According to r2SCAN ΔSCF on r2SCAN+rVV10 geometries, a surface Ta atom (bonded to 10 Ta, and to Cl of the adsorbate; level with the adsorbate-free surface's top heavy atom; one of 5 alike) beside the adsorbed product of the step SiH2Cl* → SiH2* + Cl* (earlier: SiH2Cl2 dissociates at its bond to Cl) on pristine tantalum (110) substrate (surface coverage 0.81 nm⁻²) (remark: its lab check passed, but had no case like this; the product may have lower forms) has a Ta 4f7/2 core-level binding energy relative to EF (calibrated against one experimental peak) of 22.10 eV, a Ta 4f7/2 binding energy shift relative to the substrate peak of 0.53 eV, an initial-state Ta 4f7/2 chemical shift referenced to the substrate signal of 0.63 eV and a final-state contribution to the Ta 4f7/2 core-level shift relative to the substrate peak of -0.10 eV.
At the r2SCAN ΔSCF on r2SCAN+rVV10 geometries level, a surface Ta atom (bonded to 5 N, and to 2 C of the adsorbate; 0.1 Å below the adsorbate-free surface's top heavy atom; one of 2 alike) beside intact adsorbed dicobalt hexacarbonyl tert-butylacetylene on clean (100) facet of the cubic polymorph of TaN (distorted structure) (surface coverage 0.65 nm⁻²) (remark: its lab check passed, but had no case like this; the thin slab distorts; the surface is metastable, as it has a lower form; a lower magnetic state wasn't used; partly dissociated, with a bond stretched by over 18%; the slab is probably too thin, so it may be 0.4 eV off; its calibration, in a metal, may not carry over) shows a Ta 4f7/2 core-level binding energy relative to EF (calibrated against one experimental peak) of 23.97 eV.